Cl at the C position adjacent to a F interstitial defect in 4H-carborundum in P63mc, #186 (in its lowest form at each charge) was studied in HSE (remark: not checked against measurements), where its lowest eigenvalue of the elastic dipole tensor in charge state 0 (positive for lattice expansion) equals 23.6 eV, its median of the three elastic dipole tensor eigenvalues for the defect with charge 0 (positive when the crystal tends to expand) equals 28.5 eV and its P1 in the 0 charge state (elastic dipole principal values ordered P1 ≥ P2 ≥ P3, positive for dilatation of the crystal) equals 33.5 eV.
Within HSE, Mg at the Hf position in polar orthorhombic hafnium(IV) oxide in Pca21, #29 (in its lowest form at each charge) (remark: not checked against measurements) is found to have a minimum eigenvalue of the elastic dipole tensor P(q = -2), electron chemical potential at the VBM (positive for a defect that expands the host) of -0.5 eV, an elastic dipole P_mid (intermediate eigenvalue, positive for outward expansion of the crystal), charge -2, EF = VBM of 4.8 eV and a largest eigenvalue of the defect force-dipole tensor at charge -2, with the Fermi level at the valence band edge (positive when the defect expands the lattice) of 6.7 eV.
A substitutional Al atom adjacent to a substitutional B atom in diamond cubic elemental silicon (in its lowest form at each charge) was studied in DD-r²SCAN, where its lowest eigenvalue of the elastic dipole tensor in charge state 0 (positive for lattice expansion) equals -14.8 eV, its median of the three elastic dipole tensor eigenvalues for the defect with charge 0 (positive when the crystal tends to expand) equals -2.8 eV and its P1 in the 0 charge state (elastic dipole principal values ordered P1 ≥ P2 ≥ P3, positive for dilatation of the crystal) equals -2.8 eV.
Within DD-r²SCAN, Cl at the O position adjacent to a vacant O site in alpha-aluminum(III) oxide (in its lowest form at each charge) (remark: the pair may not be bound; the supercell may bias an open shell's anisotropy; not checked against measurements) is found to have a minimum eigenvalue of the elastic dipole tensor P(q = +2), electron chemical potential at the VBM (positive for a defect that expands the host) of 11.1 eV, an elastic dipole P_mid (intermediate eigenvalue, positive for outward expansion of the crystal), charge +2, EF = VBM of 21.2 eV and a largest eigenvalue of the defect force-dipole tensor at charge +2, with the Fermi level at the valence band edge (positive when the defect expands the lattice) of 34.9 eV.
N on O's site next to a vacancy of Ga in β-Ga2O3 in C2/m (in its lowest form at each charge) was studied in HSE (remark: not checked against measurements), where its minimum eigenvalue of the elastic dipole tensor P(q = +4), electron chemical potential at the VBM (positive for a defect that expands the host) equals 2.3 eV, its elastic dipole P_mid (intermediate eigenvalue, positive for outward expansion of the crystal), charge +4, EF = VBM equals 4.7 eV and its largest eigenvalue of the defect force-dipole tensor at charge +4, with the Fermi level at the valence band edge (positive when the defect expands the lattice) equals 9.0 eV.
Within GGA-PBEsol, a S interstitial defect in wurtzite gallium mononitride (in the lowest form on its migration path) (remark: a rival form or path lies close; not checked against measurements) is found to have a lowest eigenvalue of the elastic dipole tensor in charge state 0 (positive for lattice expansion) of 18.0 eV, a median of the three elastic dipole tensor eigenvalues for the defect with charge 0 (positive when the crystal tends to expand) of 22.5 eV and a P1 in the 0 charge state (elastic dipole principal values ordered P1 ≥ P2 ≥ P3, positive for dilatation of the crystal) of 30.7 eV.
Si at the Al position adjacent to a vacant Al site in 2H-aluminium nitride (in its lowest form at each charge) was studied in DD-r²SCAN (remark: not checked against measurements), where its minimum eigenvalue of the elastic dipole tensor P(q = -1), electron chemical potential at the VBM (positive for a defect that expands the host) equals -5.9 eV, its elastic dipole P_mid (intermediate eigenvalue, positive for outward expansion of the crystal), charge -1, EF = VBM equals 3.7 eV and its largest eigenvalue of the defect force-dipole tensor at charge -1, with the Fermi level at the valence band edge (positive when the defect expands the lattice) equals 7.8 eV.